Computed values

Within PBE against the same mixture, CoTiO2(OH)3 (space group P1) (compare: mixture) is found to have a formation energy from competing phases (GGA-PBE) of 49 meV per atom.

CeNiAl (space group P-62m) (compare: mixture) was studied in PBE against the same mixture, where its formation energy from competing phases (GGA-PBE) equals -79 meV per atom.

Within PBE against the same mixture, palmierite-type Ba3Nb2O8 (compare: mixture) is found to have a formation energy from competing phases (GGA-PBE) of -7 meV per atom.

Ru7B3 (space group P6_3mc) (compare: mixture) was studied in PBE against the same mixture, where its formation energy from competing phases (GGA-PBE) equals 63 meV per atom.